Computed values

DFT (r2SCAN) gives cubic Fe2Cr21C6 (#225) a states at the Fermi level per eV per atom of its element (Cr 3d) of 0.76, a states at the Fermi level per eV per atom of its element (Fe 3d) of 0.26 and a states at the Fermi level per eV per atom of its element (C 2p) of 0.058.